DFT results

ordered Sn0.125Si0.375Ge0.5 (space group Amm2) | GFN1-xTB (tight binding) | volume per atom: 24.1 A^3/atom
GeSn2C2 (space group R3m) | rVV10 | volume per atom: 18.6 A^3/atom